{"compound": "GeSi₂N₄", "space_group": "P2₁/m", "system": "neutral missing N atom (v(N)) (site 4 of 4), 28-site supercell, all Δμ = 0 relative to the elemental phases", "method": "PBE+D3(BJ)", "remark": "doubtful: it includes the strain energy of another functional's geometry", "ΔE_f [eV]": 4.57}
{"compound": "C", "space_group": "R-3m", "system": "neutral C self-interstitial (Cᵢ), 36-site supercell, all Δμ = 0 relative to the elemental phases", "method": "MACE-MPA-0 (machine-learned potential)", "remark": "doubtful: it includes the strain energy of another functional's geometry", "ΔE_f [eV]": 8.74}
{"compound": "LaScSi₂O₇", "space_group": "C2", "system": "neutral missing O atom (v(O)) (site 2 of 4), 33-site supercell, all Δμ = 0 relative to the elemental phases", "method": "MACE-MPA-0+D3(BJ) (machine-learned potential)", "ΔE_f [eV]": 6.46}
{"compound": "Bi2O2S", "space_group": "Fmmm", "system": "neutral O vacancy, 25-atom cell, from the pure elements", "method": "SevenNet-0+D3(BJ) (machine-learned potential)", "ΔE_f [eV]": 3.33}
{"compound": "SrCu₂Sb₂", "space_group": "P4/nmm", "system": "neutral missing Cu atom (v(Cu)) (5-fold site), 30-site supercell, all Δμ = 0 relative to the elemental phases", "method": "GGA-PBEsol", "ΔE_f [eV]": 0.24}
{"compound": "B20 RhSi", "system": "neutral missing Si atom (v(Si)), 32-atom supercell, Si-rich conditions", "method": "GGA-PBEsol", "remark": "doubtful: it includes the strain energy of another functional's geometry", "ΔE_f [eV]": 2.40}
{"compound": "C54 RuAl₂", "system": "neutral missing Ru atom (v(Ru)), 24-atom supercell, Al-rich conditions", "method": "DFT-LDA", "remark": "doubtful: it includes the strain energy of another functional's geometry", "ΔE_f [eV]": 1.51}
{"compound": "zinc-blende GaAs", "system": "neutral missing Ga atom (v(Ga)), 32-atom supercell, Ga-rich conditions", "method": "GGA-PBEsol", "remark": "doubtful", "ΔE_f [eV]": 3.37}
{"compound": "TiWAs2", "space_group": "Imm2", "system": "neutral W vacancy, under +1% of biaxial strain in the (010) plane ({100} on the underlying tetragonal axes), 36-atom cell, from the pure elements", "method": "r2SCAN+rVV10", "remark": "doubtful: it includes the strain energy of another functional's geometry", "ΔE_f [eV]": 1.31}
{"compound": "ordered Ge₀.₅SiSn₀.₅C", "space_group": "P3m1", "system": "neutral missing Ge atom (v(Ge)), 24-site supercell, all Δμ = 0 relative to the elemental phases", "method": "GGA-PBEsol", "ΔE_f [eV]": 0.22}
{"compound": "ZrTiSi4", "space_group": "Amm2", "system": "neutral Si vacancy (site 4 of 4), 54-atom cell, from the pure elements", "method": "GGA-PBE", "remark": "doubtful: it includes the strain energy of another functional's geometry", "ΔE_f [eV]": 1.34}
{"compound": "MgNi4S8", "space_group": "R-3m", "system": "neutral Ni vacancy (site 2 of 2), 26-atom cell, from the pure elements", "method": "PET-OMat-S (machine-learned potential)", "ΔE_f [eV]": 1.89}
{"compound": "Y₂InN₃", "space_group": "I4/mmm", "system": "neutral Li at an interstitial site (Liᵢ), 30-site supercell, all Δμ = 0 relative to the elemental phases", "method": "GGA-PBE", "remark": "doubtful: it includes the strain energy of another functional's geometry", "ΔE_f [eV]": 2.49}
{"compound": "TiVGe₂Si₂", "space_group": "F222", "system": "neutral missing vanadium atom (Va(V)), 36-site supercell, all Δμ = 0 relative to the elemental phases", "method": "GGA-PBEsol", "ΔE_f [eV]": 2.83}
{"compound": "TaWAl6", "space_group": "P4/mmm", "system": "neutral Ta vacancy, 32-atom cell, from the pure elements", "method": "PET-MAD-S 1.6 (machine-learned potential)", "ΔE_f [eV]": 2.46}
{"compound": "willemite-II Si₃N₄", "system": "neutral missing N atom (v(N)), 28-atom supercell, Si-rich conditions", "method": "GGA-PBE", "remark": "doubtful: it includes the strain energy of another functional's geometry", "ΔE_f [eV]": 3.46}
{"compound": "TaNbO₅", "space_group": "Immm", "system": "neutral missing O atom (v(O)) (site 1 of 5), 42-site supercell, all Δμ = 0 relative to the elemental phases", "method": "GGA-PBE", "ΔE_f [eV]": 4.89}
{"compound": "Li5Sn2", "space_group": "R-3m", "system": "neutral Li vacancy (next to 4 Li and 4 Sn), 28-atom cell, Sn-rich", "method": "r2SCAN+rVV10", "remark": "doubtful: it includes the strain energy of another functional's geometry", "ΔE_f [eV]": 0.28}
{"compound": "HfTiRuN₃", "space_group": "P3m1", "system": "neutral missing Ti atom (v(Ti)), 24-site supercell, all Δμ = 0 relative to the elemental phases", "method": "PET-OMAD-S (machine-learned potential)", "ΔE_f [eV]": 2.55}
{"compound": "Bi₂Sb₄Se₂Te₇", "space_group": "P1", "system": "neutral missing Sb atom (v(Sb)) (site 3 of 4), 30-site supercell, all Δμ = 0 relative to the elemental phases", "method": "PBE+D3(BJ)", "remark": "doubtful", "ΔE_f [eV]": 1.84}
{"compound": "ordered WS₀.₅Se₁.₅", "space_group": "P3m1", "system": "neutral antisite W on the Se sublattice (W(Se)) (site 1 of 3), 24-site supercell, all Δμ = 0 relative to the elemental phases", "method": "MACE-MPA-0 (machine-learned potential)", "remark": "doubtful: it includes the strain energy of another functional's geometry", "ΔE_f [eV]": 4.66}
{"compound": "ScPtIn", "space_group": "P31m", "system": "neutral missing In atom (v(In)), 27-site supercell, all Δμ = 0 relative to the elemental phases", "method": "GGA-PBEsol", "ΔE_f [eV]": 2.30}
{"compound": "Mg₆SiGe₂", "space_group": "Immm", "system": "neutral H at an interstitial site (Hᵢ), 36-site supercell, all Δμ = 0 relative to the elemental phases", "method": "r²SCAN", "remark": "doubtful: it includes the strain energy of another functional's geometry", "ΔE_f [eV]": 1.17}
{"compound": "InP", "space_group": "I-4m2", "system": "neutral missing P atom (v(P)), +2% biaxial (001) strain, 32-atom supercell, In-rich conditions", "method": "optB88-vdW", "remark": "doubtful: it includes the strain energy of another functional's geometry", "ΔE_f [eV]": 1.82}